First-principles data

compound, system, method, remark, quadrupole coupling C_Q of ¹⁷O [MHz], field-gradient asymmetry η
amorphous phase of InGaZnO4 (270 K/ps quench), "O atom (bonded to 2 In and 2 Zn at 1.96 to 2.24 Å), no defects, quench #4", r2SCAN, such values missed their lab check; a learned potential made the glass, 2.22, 0.31